DFT results

Task: estimate the r²SCAN result for the (11$\bar{2}$0) rhombohedral Nb-Au-Ag compound NbAu$_{2}$Ag surface in R3m (5.8 Å thick layer).
Answer: E$_{vac}$ − E$_{F}$ 4.46 eV

Q: What does GGA-PBEsol give for monoclinic CuSnSbSe$_{3}$ in P2$_{1}$/m?
A: The a-axis length is 8.245 Å, the b lattice parameter is 3.992 Å, the cell parameter along the c axis is 8.829 Å, the volumetric mass density is 6.290 g/cm3, the average distance from each atom to its closest neighbor is 2.665 Å and the angle between the a and c axes of the conventional cell is 100.7 °.